SevenNet-0 (machine-learned potential) predicts that Heusler TiCo2Al (No. 225) ([001] axis strained uniaxially by +2%) has a V/N of 12.4 Å³/atom.